NaCl-type thorium monocarbide; HSEsol; E_form -0.4 eV per atom; vs measured: formation enthalpy -29.6 kcal/mol (298.15 K, combustion calorimetry)
orthorhombic Ba3GeS5 (space group #62); rev-vdW-DF2; calculated VBM–CBM gap 2.0 eV; vs measured: band gap 3.0 eV (orthorhombic, single crystal)
hafnium tin carbide MAX phase (space group #194); PBE0; incompressibility 148 GPa; vs measured: bulk modulus 169 GPa (MAX phase)
antifluorite magnesium silicide; PBE0; calculated VBM–CBM gap 1.2 eV; vs measured: band gap 0.77 eV (antifluorite, 0 K)